First-principles data

r2SCAN+rVV10 gives NaLuSe₂ in R3̄m, No. 166 an effective mass of electrons of 0.48 m0.
r²SCAN predicts that CsRb2KAu4 in R-3m has an effective mass of electrons of 0.27 m0.
r²SCAN predicts that CsCuBeS₂ in Cmme, No. 67 has an effective mass of electrons of 0.56 m0.
r2SCAN+U gives MgMn₄Si₈O₂₂ in P1, No. 1 an effective mass of electrons of 11.00 m0.
r²SCAN predicts that rhodium trifluoride in C2/c, No. 15 has an effective mass of electrons of 0.88 m0.
r²SCAN predicts that LiScNiPb in F4̄3m, No. 216 has an effective mass of electrons of 0.95 m0.
r²SCAN gives Fr₂KGa₃F₁₂ in R3̄m, No. 166 an effective mass of electrons of 0.49 m0.
r²SCAN predicts that GeOSe in I2₁2₁2₁, No. 24 has an effective mass of electrons of 0.38 m0.
r²SCAN predicts that AgPd2S3 in P-3m1 has an effective mass of electrons of 0.21 m0.
r²SCAN gives Ti₂FePtSb₂ in I4̄2d, No. 122 an effective mass of electrons of 0.80 m0.
r²SCAN gives NaLi2CuS2 in Ibam an effective mass of electrons of 0.46 m0.
r2SCAN+rVV10 gives BaAgPuSe3 in Cmcm an effective mass of electrons of 6.10 m0.
r2SCAN+rVV10 predicts that RbK₂Np₃S₈ in Cm, No. 8 has an effective mass of electrons of 4.10 m0.
r²SCAN gives YBiO3 in C2/c an effective mass of electrons of 0.69 m0.
r2SCAN+rVV10 gives Ca2Bi2Se5 in P-3m1 an effective mass of electrons of 0.29 m0.
r2SCAN+U predicts that Fe₃O₂F₄ in Pm, No. 6 has an effective mass of electrons of 31.00 m0.
r2SCAN+rVV10 predicts that RbAtCl4 in I4/mcm has an effective mass of electrons of 1.40 m0.
r²SCAN gives Li2NiH6 in Fm-3m an effective mass of electrons of 0.47 m0.
r2SCAN+rVV10 gives TlGeAsO4 in P21/m an effective mass of electrons of 0.65 m0.
r²SCAN predicts that NaLiCu₂O₄ in Cm, No. 8 has an effective mass of electrons of 1.10 m0.
r²SCAN gives Nd₃NS₃ in Pnma, No. 62 an effective mass of electrons of 0.56 m0.
r2SCAN+rVV10 predicts that Cs3AcSb2O6 in P-3m1 has an effective mass of electrons of 1.40 m0.
r²SCAN predicts that FrBe₄As₃ in P4/mmm, No. 123 has an effective mass of electrons of 0.37 m0.
r2SCAN+rVV10 gives rock-salt BaSe in Fm-3m an effective mass of electrons of 0.42 m0.
r²SCAN gives PrNdCu2O2S2 in P4mm an effective mass of electrons of 0.41 m0.
r²SCAN predicts that LaPaV2O8 in I-4 has an effective mass of electrons of 4.20 m0.
r²SCAN predicts that Cs3Hg2PdF9 in P-3m1 has an effective mass of electrons of 0.47 m0.
r2SCAN+rVV10 predicts that Ba2InAlSe5 in Cmc21 has an effective mass of electrons of 0.34 m0.
r2SCAN+rVV10 gives Rb2PaI5F in I4mm an effective mass of electrons of 7.60 m0.
r2SCAN+rVV10 gives CsBaNbSe₄ in P2₁/m, No. 11 an effective mass of electrons of 1.90 m0.
r²SCAN gives ScIn2CrS6 in R3 an effective mass of electrons of 1.50 m0.
r2SCAN+rVV10 predicts that (Br₅)(AsF₆) in C2/c, No. 15 has an effective mass of electrons of 7.60 m0.